Simulation summary

DD-PBE0 on HSE06 geometries predicts that Al$_{\mathrm{i}}$ in sapphire (aluminum(III) oxide) (charge -2, spin 1/2, about C3 symmetry) (remark: the state is in doubt) has an integrated spin density summed over all Al sites of 0.67 electrons and an integrated spin density summed over all O sites of 0.33 electrons.